DFT-PBEsol run on P1 Ta1 [I4_1md], ε_biax = +3% in the (100) plane, all other strains zero finished: reflectance at 589 nm = 49.91 %, refractive index at 589 nm = 4.223, refractive index at 193 nm = 2.255, extinction coefficient at 193 nm = 2.876